First-principles data

Crystal  System  Method  Remark  Spacing of the (q/q−1) and (q+1/q) charge transition levels, U_eff = ε(q/q−1) − ε(q+1/q), at q = +1 [eV]
near-interface O vacancy in Al2O3/Ge(001)  3.4 Å inside the a-Al2O3 layer, measured from interface 2 at the lower Ge (001) face, site with 3 Al neighbours  HISS  one site in one model; a nearby site is lower; a lower state of another sort isn't counted; includes a wider rearrangement of the stack; not converged with the cell's size; a lower structure may be missing; the same calculation in HSE06 missed its lab check  -0.37